{"compound": "Zr3Ti3V2C4N4", "space_group": "P2/m", "method": "revTPSS", "remark": "doubtful: it includes the strain energy of another functional's geometry", "excess enthalpy over a mechanical mixture of R-3m Ti3VC2N2 and R-3m Zr3VC2N2 [meV/atom]": 50.08}